Task: estimate the ensemble Monte Carlo (on r2SCAN's valleys corrected by HSE06) result for ordered Ge0.5Si0.5S2 (#115) (bands: hse06, direction: fastest, kelvin: 300, field: 100, length: 50).
Answer: maximum of the electron velocity–field curve 1.45 10⁷ cm/s, E-field to attain 90% of max. electron velocity 110 kV/cm, electron peak-velocity field 160 kV/cm, drop in electron drift velocity from its peak to its value at twice the peak field 21 %, v_drift (electrons, F = 100 kV/cm) 1.22 10⁷ cm/s and mean electron energy ⟨E⟩ (F = 100 kV/cm) 0.078 eV